First-principles data

crystal & symmetry & system & functional & remark & result \\
\hline
adsorbate-free β-Ga$_{2}$O$_{3}$(010) & - & N atom (bonded to 2 C and Si, and to Ga of the surface; one of 2 alike) of intact adsorbed SiMe2(NMe2)2, coverage 0.73 per nm² & PBEsol ΔSCF on r2SCAN+rVV10 geometries & not checked against measurements; the surface is metastable, as it has a lower form; at best metastable, as a reacted form is lower & core-level N 1s binding-energy shift (relative to N bonded to 2 C and Si in gaseous SiMe2(NMe2)2) 2.32 eV \\
a-InGaZnO (In:Ga:Zn = 3:1:1) & - & O atom (bonded to 4 In at 2.11 to 2.52 Å), defect-free, quenched sample 8 & r2SCAN & such values missed their lab check; a learned potential made the glass & quadrupole coupling C_Q of ¹⁷O 3.12 MHz; field-gradient asymmetry η 0.67 \\
amorphous In-Ga-O with In:Ga = 1:5 & - & Ga atom (bonded to 4 O; 2.79 Å from the defect) at interstitial H (charge +1; as a hydroxyl; nearest metals Ga at 2.2 Å, Ga at 2.5 Å, In at 2.6 Å, Ga at 2.8 Å and Ga at 3.0 Å) & r2SCAN & such values missed their lab check; a learned potential made the glass; the sign means little, as η is near 1 & quadrupole coupling C_Q of ⁷¹Ga 12.9 MHz; field-gradient asymmetry η 0.93 \\
α-cristobalite SiO2(101) with 4.9 single silanols per nm² & - & reaction O-BiCl2* + Sb(SiMe3)3 → O-BiCl(Sb(SiMe3)2)* + SiMe3Cl (ligand swap with a co-reactant; following O-H* + BiCl3 → O-BiCl2* + HCl; the grafted Bi is bonded to one O of the surface), 1.63 nm² cell & HSE06-D3(BJ)//r2SCAN+rVV10 & not checked against measurements & activation barrier (from the adsorbed state) 0.95 eV; transition-state energy (relative to the separated reactants) -0.46 eV; reverse barrier (from the adsorbed products) 0.98 eV; overall barrier (largest rise from any state to a later one, desorption included) 0.95 eV \\
a-InGaZnO (In:Ga:Zn = 2:3:1) & - & O atom (bonded to 3 Ga; 2.92 Å from the defect) at an O vacancy holding two H (charge +2; as one H on metal and a hydroxyl; the missing O was bonded to 2 In and 2 Ga; nearest metals Ga at 1.9 Å, Ga at 2.4 Å, In at 2.5 Å, In at 3.0 Å and In at 3.4 Å) & LAK on r2SCAN geometries & such values missed their lab check; a learned potential made the glass & quadrupole coupling C_Q of ¹⁷O 6.10 MHz \\
dissociation of adsorbed Al(CH$_{3}$)$_{2}$Cl into adsorbed Al(CH$_{3}$)$_{2}$ and Cl on CH$_{2}$CHCH$_{2}$-precovered Al/Ir-terminated IrAl(110) (2.9 CH$_{2}$CHCH$_{2}$/nm²) & - & 1.02 nm² cell & harmonic transition-state theory on r2SCAN+rVV10//rev-vdW-DF2 & the same calculation in rev-vdW-DF2 missed its lab check on clean surfaces' barriers; the layer rearranges into a higher form than its reference, and a lower one may exist; may be too fast, as any rise to the separated fragments isn't counted & log10 of the forward rate constant in s⁻¹ (200 °C) -1.5; log10 of the forward rate constant in s⁻¹ (300 °C) 0.9; log10 of the forward rate constant in s⁻¹ (400 °C) 2.6; log10 of the reaction probability per collision from the gas (300 °C, if the layer doesn't block it) -0.3 \\
hafnon (HfSiO$_{4}$) & - & Co at the Hf position (CoHf), charge +1, spin 3, about C1 symmetry, nucleus: O with 1 Si at 1.72 Å and 1 Hf at 2.41 Å, 2.34 Å from the atom with the most spin & DD-PBE0 on HSE06 geometries & a lower, rearranged state exists; the ground state is unsure & isotropic ¹⁷O hyperfine coupling a -14.2 MHz; axial ¹⁷O hyperfine coupling b (A∥ = a + 2b) -20.9 MHz; quadrupole coupling eQVzz/h of ¹⁷O -13.8 MHz; net spin on the atom (in its Voronoi cell) 0.885 electrons \\
alpha-Al$_{2}$O$_{3}$ & R$\bar{3}$c, No. 167 & pair made of Ca at the Al position and Cl at the O position (CaAl–ClO), in its lowest form at each charge & HSE06 & not checked against measurements & relaxation volume (charge 0) 22.3 Å³; slope of the formation energy with tensile biaxial strain in the (001) plane (charge 0) -662 meV/%; slope of the formation energy with tensile strain under uniaxial stress along [100] (charge 0, minimum over orientations) -250 meV/%; slope of the formation energy with tensile strain under uniaxial stress along [100] (charge 0, maximum over orientations) -207 meV/% \\
the aqueous cleavage of the Si-O bond of Si(OH)2-O in the ring Si(OH)2O(SiH2O)4 (a cluster model of SiO2) by HF2⁻ with NH4⁺ & - & 3 further explicit waters, etchant at 1 mol/L, its parts already together, associative path & LC-ωPBE-D3(BJ)/SMD//B3LYP-D4 & this method missed its lab check; the change with temperature is unreliable & log10 of the Eyring rate per bond in s⁻¹ (80 °C, 1 mol/L of preassociated etchant) 4.2 \\
Si(100)-(2×1), with one OH and one H on each dimer, and every OH on the same side of the row & - & O atom (in C4H12O4Ti; bonded to C and Ti; one of 2 alike) of reacted Ti(OMe)4 (turned into C4H13O5Ti (with OH from the slab, on Si)), coverage 0.85 per nm² & r2SCAN ΔSCF on r2SCAN+rVV10 geometries & not checked against measurements; the surface is metastable, as it has a lower form; other products may be lower & core-level O 1s binding-energy shift (relative to O bonded to C and Ti in gaseous Ti(OMe)4) -0.67 eV; initial-state part of the O 1s shift (relative to O bonded to C and Ti in gaseous Ti(OMe)4) 0.53 eV; final-state (screening) part of the O 1s shift (relative to O bonded to C and Ti in gaseous Ti(OMe)4) -1.20 eV \\
Si2CN4 & Aea2 & Pd on Si's site, with the pure elements as reservoirs & rev-vdW-DF2 with HSE06 band edges & not converged with the cell's size; not checked against measurements & formation energy with Fermi level in mid gap 6.78 eV; most stable charge with Fermi level in mid gap -1 e \\
gaseous MoO2Cl(OH) & - & name: chloro(hydroxo)dioxomolybdenum & binary-encounter-Bethe (BEB) theory on Hartree-Fock orbitals with an ωB97M-V threshold & not checked against measurements & total electron-impact ionization cross section at 12 eV 0.0131 Å²; total electron-impact ionization cross section at 15 eV 0.479 Å²; total electron-impact ionization cross section at 20 eV 2.42 Å² \\